DFT results

When Sn14GeC [F-43m] is calculated with r2SCAN+rVV10, the volume per atom is 31.2 Å^3/atom.
We ran DFT (LDA) on Sn3SiGe4 [P3m1] and found that its volume per atom is 26.5 Å^3/atom.
When InGaSeTe [Pm] is calculated with PBE+D3(BJ), the volume per atom is 29.4 Å^3/atom.
When In3PAs2 [C2221] is calculated with DFT-PBEsol, the volume per atom is 27.1 Å^3/atom.